Computed values

r2SCAN meta-GGA predicts that an additional S atom in a-WSi₂ (averaged over structural models, ZPE neglected) (remark: not checked against measurements; a most stable site has a host atom moved to another place, and a lower one may have been missed; for H in metallic glasses such barriers are mostly above the measured ones; a learned potential made the glass) has an activation energy for diffusion Q_d of 3.34 eV.